Crystal  Case  Functional  Remark  Result
Al on W's site in a stack of monoclinic HfO2(010) between W(110) electrodes  electrode plane in contact with the oxide, interface 1, first shell of 2 O + 8 W, defect coverage 9.4×10¹³ cm⁻²  GGA-PBEsol  one site in one model; includes another atom's leaving its site; includes a wider rearrangement of the stack; not checked against measurements  formation energy at the electrode's Fermi level (against fcc Al and bcc W) -1.03 eV
F_O in a stack of (010)-oriented m-HfO$_{2}$ between (001)-oriented TiN electrodes  interface 1, m-HfO$_{2}$ side, 9.9 Å from the electrode's surface plane, site bonded to 3 Hf, 9.4×10¹³ /cm²  r²SCAN  one site in one model; not checked against measurements  formation energy at the electrode's Fermi level (against F2 molecules and O2 molecules) 1.03 eV
an O vacancy in a stack of amorphous Al2O3 between TaN(001) electrodes with 4.8 more O per nm²  2.0 Å from the electrode's outer plane at interface 1, at a site bonded to 2 Al + 1 Ta, 8.0×10¹³ per cm²  LAK  one site in one model; includes another atom's leaving its site; includes a wider rearrangement of the stack; not checked against measurements  formation energy at the electrode's Fermi level (against O2 molecules) 5.32 eV; scavenging energy to move this site's O into the electrode (negative if favourable) (between the electrode's inner atoms) 3.86 eV; energy to move this site's O to the nearer interface (negative if favourable) 2.36 eV
vacant O site in a stack of (010)-oriented monoclinic ZrO$_{2}$ between TiN(001) contacts with 5.5×10¹⁴ more O atoms per cm²  interface #1, 2.0 Å from the electrode's outermost atomic layer, first shell of 1 Ti and 2 Zr, 9.2×10¹³/cm²  GGA-PBEsol  one site in one model; the defect moves or rebonds away from this site; includes another atom's leaving its site; not checked against measurements  formation energy at the electrode's Fermi level (against O2 molecules) 1.34 eV; scavenging energy to move this site's O into the electrode (negative if favourable) (on an inner site of the electrode's N, which is pushed towards the interface or into it) 0.34 eV; scavenging energy to move this site's O into the electrode (negative if favourable) (in a vacancy of N that the electrode already has) -3.17 eV; energy to move this site's O to the nearer interface (negative if favourable) -0.32 eV
interstitial H in a stack of monoclinic HfO2(001) between TaN(001) electrodes  8.6 Å from the electrode's outer plane at interface 1, in the monoclinic HfO2, 7.5×10¹³ per cm²  LAK  one site in one model; only one void was searched; not checked against measurements  formation energy at the electrode's Fermi level (against H2 molecules) 0.08 eV
Al on W's site in a stack of orthorhombic Hf0.5Zr0.5O2 between W(001) electrodes  electrode plane in contact with the oxide, interface 1, first shell of 2 Hf + 8 W, defect coverage 7.5×10¹³ cm⁻²  HSE  one site in one model; a hybrid's energy for a metal is a doubtful reference; not checked against measurements  formation energy at the electrode's Fermi level (against fcc Al and bcc W) -1.13 eV
N in place of O in a stack of (001) monoclinic HfO$_{2}$ between (001) Ti$_{3}$AlC electrodes  interface 1, m-HfO$_{2}$ side, 4.6 Å from the electrode's surface plane, site bonded to 3 Hf, 7.5×10¹³ /cm²  r²SCAN  one site in one model; not checked against measurements  formation energy at the electrode's Fermi level (against N2 molecules and O2 molecules) 2.63 eV
O_i in the W(110)-electrode/amorphous Al$_{2}$O$_{3}$/W(110)-electrode stack with 6.2 nm⁻² of excess O  1.4 Å from the outermost atomic plane of the electrode at interface 1, 8.8×10¹³ cm⁻²  GGA-PBEsol  one site in one model; not checked against measurements  formation energy at the electrode's Fermi level (against O2 molecules) -4.37 eV
interstitial N in a stack of orthorhombic Hf0.5Zr0.5O2 between TiN(111) electrodes with 5.6 more O per nm²  1.5 Å from the outermost atomic plane of the electrode at interface 1, 6.3×10¹³ cm⁻²  GGA-PBEsol  one site in one model; the defect moves or rebonds away from this site; not checked against measurements  formation energy at the electrode's Fermi level (against N2 molecules) -2.69 eV
Cl on O's site in a stack of amorphous SiO2 between TaN(001) electrodes with 4.0 more O per nm²  2.5 Å from the electrode's outer plane at interface 1, at a site bonded to 1 Si + 1 Ta, 8.0×10¹³ per cm²  LAK  one site in one model; not checked against measurements  formation energy at the electrode's Fermi level (against Cl2 molecules and O2 molecules) 2.86 eV
C interstitial in a metal–insulator–metal stack of amorphous HfO$_{2}$ with Ru(0001) electrodes  1.0 Å from the outermost atomic plane of the electrode at interface 1, 10.5×10¹³ cm⁻²  LAK  one site in one model; not checked against measurements  formation energy at the electrode's Fermi level (against graphite) 0.45 eV
B_i in a stack of amorphous Al$_{2}$O$_{3}$ between Mo(110) electrodes at 6.2 excess O per square nanometre  1.2 Å from the outermost atomic plane of the electrode at interface 1, 8.9×10¹³ cm⁻²  HSE  one site in one model; not checked against measurements  formation energy at the electrode's Fermi level (against α-rhombohedral B) -0.22 eV
interstitial H in a heterostructure of amorphous Al$_{2}$O$_{3}$ between TiN(001) electrodes carrying 5.2 extra O per square nanometre  2.5 Å from the outermost atomic plane of the electrode at interface 1, 8.6×10¹³ cm⁻²  GGA-PBEsol  one site in one model; its own relaxation would lower it; not checked against measurements  formation energy at the electrode's Fermi level (against H2 molecules) -0.48 eV
H_i in a stack of amorphous SiO$_{2}$ between Ru(0001) electrodes at 1.1 excess O per square nanometre  6.2 Å from the outermost electrode plane at interface 1, in a-SiO$_{2}$, 10.5×10¹³ cm⁻²  r²SCAN  one site in one model; the defect moves or rebonds away from this site; only one void was searched; not checked against measurements  formation energy at the electrode's Fermi level (against H2 molecules) 0.93 eV
an O vacancy in a stack of amorphous Al2O3 between Ru(0001) electrodes  5.4 Å from the electrode's outer plane at interface 1, in the amorphous Al2O3, at a site bonded to 3 Al, 10.5×10¹³ per cm²  HSE  one site in one model; only metastable here; includes a wider rearrangement of the stack; includes a false magnetism of the electrode; far spins add noise; not checked against measurements  formation energy at the electrode's Fermi level (against O2 molecules) 6.20 eV; scavenging energy to move this site's O into the electrode (negative if favourable) (between the electrode's inner atoms) 7.29 eV; energy to move this site's O to the nearer interface (negative if favourable) 3.17 eV
N at O's lattice site in an m-HfO$_{2}$(010) stack between Mo(110) electrodes  interface #1, 1.4 Å from the electrode's outermost atomic layer, first shell of 2 Hf and 2 Mo, 9.4×10¹³/cm²  r²SCAN  one site in one model; not checked against measurements  formation energy at the electrode's Fermi level (against N2 molecules and O2 molecules) 2.10 eV